Simulation summary

[CCSD(T)//ωB97X-D3(BJ)] gas-phase dissociative ionization e⁻ + SiH2MeCl → SiHMeCl⁺ + H + 2 e⁻ (remark: not checked against measurements): thermochemical threshold E_th(0 K) = 11.19 eV
[r²SCAN] PbS (space group Fm-3m), cleavage on the (110) plane, cut between atomic planes 2.11 Å apart, with Pb and S outermost on both sides (remark: not checked against measurements; may depend on the slab's thickness): ideal work of separation to form two surfaces relaxed with (1×1) periodicity = 0.773 J/m²
[optB88-vdW//r2SCAN+rVV10] clean molybdenum (110) surface, reaction C2H5S* + H2 → C2H6S + H* at a full inhibitor layer of diethyl sulfide (bound by Et2S → C2H5S* + C2H5*; 2.6 per nm²), surface cell area 1.54 nm² (remark: r2SCAN+rVV10 missed its lab check on layers' densities and losses; the reference surface relaxed to a lower form): ΔE_rxn (separated reactants → adsorbed products) = 0.38 eV, reaction energy from the separated reactants to the separated products = 1.83 eV, E_des of the gaseous product = 1.45 eV
[harmonic transition-state theory on rev-vdW-DF2] reaction Ir(Me-amd)(CO)2* + O* → Ir(Me-amd)(CO)* + CO2* on Ir(111), Me-amd: N,N'-dimethylacetamidinate (remark: this method missed its lab check on barriers): lg(k_f/s⁻¹) at 200 °C, site-normalised, unit coverages = -3.8, lg(k_f/s⁻¹) at 300 °C, site-normalised, unit coverages = -1.0, lg(k_f/s⁻¹) at 400 °C, site-normalised, unit coverages = 0.9, log10 of the backward rate constant in site⁻¹ s⁻¹ at 300 °C and unit coverages = 3.2